Computed values

We ran r2SCAN on the (101) face of Sc3PdGa2 in #123 (6.3 Å film) and found that its surface energy σ is 1.59 J m-2.
We ran r2SCAN on ordered Cd0.5Hg0.5Se in #15 and found that its hole effective mass m_h* harmonically averaged over directions is 0.623 mₑ.
When the neutral selenium vacancy (next to 2 Cd, 1 Mg and 1 Zn) in MgCdZnSe3 in #8 (36-atom cell, from the pure elements) is calculated with r2SCAN, the ΔE_f is 3.21 eV.
We ran r2SCAN+rVV10 on the (001) surface of ScTiNi in Pnma (14.7 Å film) and found that its WF is 3.03 eV.